Calculated properties

La4B2N5 (space group C2/m) (+1.6% [100] uniaxial strain) was studied in CHGNet 0.3.0 (machine-learned potential), where its ΔE vs. the undeformed cell equals 0.694 meV/atom and its uniaxial stress (tension positive) equals 0.946 GPa.

Within DFT (LDA), In2AlP2Sb (space group I-4m2) (+0.75% biaxial strain in the (001) plane) is found to have a ΔE vs. the undeformed cell of 0.798 meV/atom and an average in-plane stress (σxx + σyy)/2 (tensile > 0) of 0.647 GPa.

A 2D form of BaPbSn2F8 (both in-plane lattice constants changed by +1.5%) was studied in PET-MAD-S 1.6+D3(BJ) (machine-learned potential), where its ΔE vs. the undeformed cell equals 2.469 meV/atom and its mean in-plane 2D stress (positive = tensile) equals 0.937 N/m.

Al3P2As (space group Imm2) (+1.6% (001) biaxial strain) was studied in GFN1-xTB (tight binding), where its ΔE vs. the undeformed cell equals 3.137 meV/atom and its average in-plane stress (σxx + σyy)/2 (tensile > 0) equals 1.432 GPa.